Simulation summary

1. O vacancy with added S near the interface of amorphous Al2O3 on β-Ga2O3(-201), z = 1.1 Å into amorphous Al2O3, with z = 0 at interface 1: HISS (remark: one site in one model; a lower structure may be missing; the passivant doesn't stay bonded at the defect; includes a wider rearrangement of the stack; its depth differs with its charge; not checked against measurements) passivation reaction energy (negative if exothermic) exchanging atoms with orthorhombic S8 (Fermi level at mid-gap of β-Ga2O3) 0.46 eV, passivation reaction energy (negative if exothermic) from H2S, releasing H2 (Fermi level at mid-gap of β-Ga2O3) 0.96 eV
2. Al4 As1 Sb3 (P-43m), Zr_Al, ordered compound, μi set to the pure elements: rev-vdW-DF2 with HSE06 band edges (remark: not checked against measurements) defect formation energy E^f for a mid-gap Fermi level 1.10 eV, favored charge state for the Fermi level at the gap center 1 e
3. amorphous In-Ga-Zn-O (In:Ga:Zn = 4:1:1), O atom (bonded to 3 In; 3.61 Å from the defect) at an O vacancy (charge 0; the missing O was bonded to 3 In; nearest metals In at 1.5 Å, In at 2.3 Å, In at 2.8 Å, In at 3.8 Å and In at 3.9 Å): DFT-r2SCAN (remark: not checked against measurements; a learned potential made the glass; includes a lasting rearrangement of the glass; with the core hole its sign may differ) initial-state contribution to the O 1s binding energy shift from the average over O atoms in the defect-free film -0.33 eV, initial-state O 1s core-level binding energy shift relative to the same atom in the defect-free structure 0.22 eV
4. wurtzite AlN (P63mc), Ge on Al's site next to Si on Al's site, charge +1, spin 1/2, about Cs symmetry, nucleus: N with 1 Si at 1.72 Å, 2 Al at 1.89 Å and 1 Ge at 2.24 Å, 2.24 Å from the atom with the most spin: DFT-HSE06 (remark: this charge is never the stable one) p contribution to the site's PAW-sphere spin magnetisation 0.137 electrons
5. silicon, Ba_Si, defect charge +1, spin moment 1 μB, off-site Ba configuration, n_def = 1×10²⁰ cm⁻³, scattering by free carriers excluded: HSE06 (partly with r2SCAN force constants) + T-matrix and Boltzmann transport (remark: the same calculation in r2SCAN missed its lab check on dopants that give free carriers; leaves out scattering by the defect's spin or reorientation; from a small supercell, whose images affect the defect strongly; rough, as an atom is too loosely held to be harmonic) lattice thermal conductivity reduction at 300 K 79 %, added lattice thermal resistivity Δ(1/κL) at 300 K 21 m K/kW
6. Bi2Te3 (R-3m), tetradymite structure: r2SCAN+rVV10 Bader atomic charge on Te, site with 3 Bi neighbours -0.43 e, Bader atomic charge on Bi, site with 6 Te neighbours 0.76 e, Bader atomic charge on Te, site with 6 Bi neighbours -0.66 e
7. surface reaction N2H4(ads) + F(ads) → NH2NH(ads) + HF(ads) on Ir(100): rev-vdW-DF2 breaking N-H bond distance at the TS 2.37 Å, dTS(H-F), forming bond 0.95 Å, magnitude of the imaginary vibrational wavenumber at the saddle point, slab kept rigid 326 cm^-1, Q_ads^TS (Bader, net) -0.12 e, zero-point energy contribution to the forward activation barrier -0.11 eV
8. zirconium diboride (P6/mmm), Cl bound to the Zr vacancy, 4 B and 2 Zr around the Cl atom, energy to form the vacancy counted, Cl2 gas as the Cl source, removed Zr placed in a pure Zr reservoir: PBEsol on rescaled r2SCAN geometries (remark: not checked against measurements) dissolution energy neglecting zero-point vibrations 8.89 eV, solution energy with zero-point vibrational energy (ZPVE) evaluated at the r2SCAN level 8.92 eV